First-principles data

## low-density a-InGaZnO4 (ρ = 4.75 g/cm³), O atom (bonded to 2 In, 1 Ga and 1 Zn; 3.04 Å from the defect) at interstitial H (charge -1; as H on metal; nearest metals Ga at 1.7 Å, In at 2.0 Å, In at 2.4 Å, In at 3.2 Å and Ga at 3.4 Å)
HSE06 on r2SCAN geometries results
remark: such values missed their lab check; a learned potential made the glass; usually not the lowest form at this charge; the sign means little, as η is near 1
C_Q(¹⁷O): -2.70 MHz